At the GGA-PBEsol level, B₅N₂Sb₂As [#5] shows a density of 5.798 g/cm³, a mean distance to the nearest neighbour of 1.785 Å, a lattice constant a of 9.998 Å, a lattice constant b of 4.481 Å, a lattice constant c of 7.091 Å and a β of the conventional cell of 133.8 °.
According to PET-OMat-S (machine-learned potential), Pt₃LiPd [#11] has a formation energy of -0.32 eV per atom.